DFT results

We ran PBEsol on VW in No. 221 and found that its N(E) within ~0.2 eV of EF is 0.793 states/eV per atom, its mean Fermi speed is 5.930 10⁵ m/s, its shear modulus (VRH average) is 72.12 GPa, its VRH-averaged elastic modulus E is 198.4 GPa, its total-energy difference E − E_Cmmm is -13.70 meV/atom and its ν_VRH is 0.376.
We ran BEEF-vdW on Hf4Te5S in C2/m and found that its N(E) within ~0.2 eV of EF is 0.332 states/eV per atom.
When MnNi6Ga in No. 123 (-1.6% uniaxial deformation along [001]) is calculated with PBEsol, the N(E) within ~0.2 eV of EF is 0.953 states/eV per atom, the spin polarization P close to the Fermi level is -15.22 %, the maximum local spin moment is 3.020 μ_B, the magnetocrystalline anisotropy energy (MAE, easy axis positive) is -0.014 meV/atom, the MAE density (easy axis if positive) is -0.204 MJ/m³ and the orbital part of the moment on the most strongly magnetic element is 0.013 μ_B.
When Ta7Mo in R-3m is calculated with revTPSS, the N(E) within ~0.2 eV of EF is 1.134 states/eV per atom.
When Ba3Ge2Si2 in No. 71 (biaxially strained by +2.25% in the (001) plane) is calculated with mBEEF, the N(E) within ~0.2 eV of EF is 0.462 states/eV per atom.
When CdO in Fm-3m (-1% biaxial strain in the (001) plane) is calculated with vdW-DF3-opt2, the N(E) within ~0.2 eV of EF is 0.198 states/eV per atom, the mean Fermi speed is 2.261 10⁵ m/s, the strain energy is 1.783 meV/atom and the average in-plane stress (tensile positive) is -2.142 GPa.
When AlB2 in No. 191 is calculated with LDA, the N(E) within ~0.2 eV of EF is 0.122 states/eV per atom.
We ran r2SCAN+SOC on Hf5ZrAlAs2 in No. 38 and found that its N(E) within ~0.2 eV of EF is 0.261 states/eV per atom.
We ran r²SCAN on V2MoAl in No. 131 (-0.5% uniaxial deformation along [110]) and found that its N(E) within ~0.2 eV of EF is 1.355 states/eV per atom.
We ran PBEsol on PtPd2Au in No. 123 and found that its N(E) within ~0.2 eV of EF is 1.490 states/eV per atom, its mean Fermi speed is 2.752 10⁵ m/s, its shear modulus (VRH average) is 55.47 GPa, its VRH-averaged elastic modulus E is 153.3 GPa, its second-order elastic constant C11 is 314.8 GPa and its second-order elastic constant C12 is 144.7 GPa.
We ran PBEsol on TaRh2B4 in Immm (on the lattice of TaCo2B4) and found that its N(E) within ~0.2 eV of EF is 0.182 states/eV per atom, its shear modulus (VRH average) is 252.8 GPa, its VRH-averaged elastic modulus E is 653.2 GPa, its ν_VRH is 0.292, its polycrystalline P-wave velocity is 8.357 km s⁻¹ and its shear sound speed (polycrystalline) is 4.530 km s⁻¹.
When NbRe in No. 65 is calculated with mBEEF, the N(E) within ~0.2 eV of EF is 0.549 states/eV per atom and the mean Fermi speed is 7.562 10⁵ m/s.
We ran r²SCAN on LaPtAl in No. 12 and found that its N(E) within ~0.2 eV of EF is 0.541 states/eV per atom, its shear modulus (VRH average) is 33.11 GPa, its VRH-averaged elastic modulus E is 86.67 GPa, its ν_VRH is 0.309, its polycrystalline P-wave velocity is 3.743 km s⁻¹ and its shear sound speed (polycrystalline) is 1.969 km s⁻¹.
When Fe4CoGa5 in P4/mmm is calculated with rMS-RPBEl, the N(E) within ~0.2 eV of EF is 0.822 states/eV per atom, the spin polarization P close to the Fermi level is -65.33 % and the maximum local spin moment is 0.837 μ_B.
We ran r²SCAN on NiIn4 in No. 229 (remark: doubtful) and found that its N(E) within ~0.2 eV of EF is 0.517 states/eV per atom.
When HfCuSi in No. 194 is calculated with r²SCAN, the N(E) within ~0.2 eV of EF is 0.342 states/eV per atom.
We ran AM05 on MgPtAu6 in I4/mmm and found that its N(E) within ~0.2 eV of EF is 0.317 states/eV per atom.
When Pd6CuIn2 in C2/m is calculated with MS-B86bl, the N(E) within ~0.2 eV of EF is 0.400 states/eV per atom.
When Lu3TiSn2N2 in P3m1 is calculated with PBEsol, the N(E) within ~0.2 eV of EF is 0.405 states/eV per atom, the shear modulus (VRH average) is 75.89 GPa, the VRH-averaged elastic modulus E is 188.0 GPa, the second-order elastic constant C11 is 215.2 GPa, the second-order elastic constant C12 is 70.35 GPa and the second-order elastic constant C13 is 69.24 GPa.
We ran HSE06 on omega-Mo and found that its N(E) within ~0.2 eV of EF is 0.909 states/eV per atom and its mean Fermi speed is 5.715 10⁵ m/s.
We ran LAK on NbW4Mo2 in No. 8 (biaxially strained by +3% in the (001) plane) and found that its N(E) within ~0.2 eV of EF is 0.361 states/eV per atom.
When Ba2Cu4Sn3Bi in No. 115 (biaxially strained by +2% in the (100) plane) is calculated with r²SCAN (remark: doubtful), the N(E) within ~0.2 eV of EF is 0.511 states/eV per atom.
We ran rVV10 on GeSi7C2 in No. 8 and found that its N(E) within ~0.2 eV of EF is 0.035 states/eV per atom.
We ran TM on W2Ta3C5 in No. 166 (at the lattice parameters of W2Zr3C5) and found that its N(E) within ~0.2 eV of EF is 0.436 states/eV per atom.
We ran MS1 on VC in No. 194 (initial structure: wurtzite) and found that its N(E) within ~0.2 eV of EF is 0.667 states/eV per atom and its mean Fermi speed is 3.704 10⁵ m/s.
When TaMoN in No. 129 (at a pressure of 1.5 GPa) is calculated with r²SCAN, the N(E) within ~0.2 eV of EF is 0.256 states/eV per atom.
We ran r²SCAN on IrCu5 in No. 155 ((10-10) in-plane biaxial strain of -2.25%, no out-of-plane cell relaxation) and found that its N(E) within ~0.2 eV of EF is 0.423 states/eV per atom and its average in-plane stress (tensile positive) is -10.67 GPa.
We ran LDA on TaSe2 in No. 166 and found that its N(E) within ~0.2 eV of EF is 0.564 states/eV per atom and its mean Fermi speed is 4.803 10⁵ m/s.
When AlNiO3 in R3c is calculated with MGGAC, the N(E) within ~0.2 eV of EF is 0.182 states/eV per atom, the spin polarization P close to the Fermi level is 100 % and the maximum local spin moment is 1.018 μ_B.
When unstrained Fe0.6Ni0.4 (alloy, Fm-3m) is measured, the ordered moment is 2.44 μB (polycrystal, for Fe, 298 K, disordered, neutron scattering). When Fe3Ni2 in P-3m1 (on the lattice of Al3Ni2) is calculated with PBEsol, the N(E) within ~0.2 eV of EF is 1.167 states/eV per atom, the spin polarization P close to the Fermi level is -75.79 % and the maximum local spin moment is 2.854 μ_B.
We ran r2SCAN+rVV10 on Hf2FeSi in Amm2 and found that its N(E) within ~0.2 eV of EF is 0.560 states/eV per atom and its mean Fermi speed is 2.791 10⁵ m/s.
When YTiPt6 in No. 123 is calculated with SCAN, the N(E) within ~0.2 eV of EF is 0.481 states/eV per atom.